Calculated properties

Crystal	Space group	System	Method	Remark	Result
cubic ScPb2TaO6	Fm-3m	-	PBEsol	-	cell volume per atom 13.3 Å³ per atom
ordered MgS₀.₂₅Se₀.₅Te₀.₂₅	Ama2, no. 40	-	r2SCAN	-	cell volume per atom 26.9 Å³ per atom
Pb₂CaNAs	P4/mmm, no. 123	-	r2SCAN	-	unit-cell edge length a 4.986 angstrom; lattice parameter c 4.729 angstrom; crystallographic density D_x 7.677 g/cc; mean distance to the closest neighbouring atom 2.630 angstrom
intermetallic MoPtPdCu	F-43m, no. 216	cell parameters taken from CoPtPdCu	AM05	-	theoretical VBM–CBM gap 0.00 eV
BiTeF	P63mc	-	rev-vdW-DF2	-	electron band mass 0.27 m0
triiron boride (Fe₃B)	I-42m, no. 121	-	r2SCAN	doubtful	cell volume per atom 9.8 Å³ per atom
Ir2CoAl4	P4/mmm	on the lattice of Cu2CoAl4	MS1	-	magnetic moment per atom 0.07 μ_B/atom
Mg₂TiSiN₄	Pmn2₁, no. 31	-	PBEsol+DMFT	-	highest long-lived on-site d-electron moment in the paramagnetic (PM) phase 0.060 Bohr magnetons; largest instantaneous d-electron local moment 1.304 Bohr magnetons
intermetallic SrPtSn	P2₁3, no. 198	-	PBEsol	-	D(E) averaged from about 0.4 eV below to about 0.4 eV above E_F 0.408 states/eV per atom
K₂NaSbO₄	I-4, no. 82	-	RPA@r2SCAN	doubtful: it includes the strain energy of another functional's geometry	enthalpy of formation -1.78 eV atom⁻¹
intermetallic Lu₃PtAu₂	P4/mmm, no. 123	-	HSE06	-	enthalpy of formation -1.05 eV atom⁻¹
Ca₂GaO₃Br	P4/nmm, no. 129	external pressure of 9 GPa	PBEsol	-	hole effective mass (harmonic mean over directions) 1.333 m0